DFT results

compound	symmetry	method	unit-cell edge length a [Å]	c-axis length [Å]
trigonal Pt1 Sc1 Y1	P31m, no. 157	r²SCAN	7.093	4.666